{"formula": "CaPd2SiP", "sg": "I4mm", "case": "(100) surface, 6.2 Å film", "xc": "DFT-PBEsol", "average DOS within approximately ±0.2 eV of the Fermi level [states/eV per atom]": 0.503}
{"formula": "MnFePt4Ga2", "sg": "P4/mmm", "xc": "PBEsol+DMFT", "largest local d moment surviving at long times in the paramagnet [μB]": 3.868, "max. d-shell μ_inst [μB]": 3.973}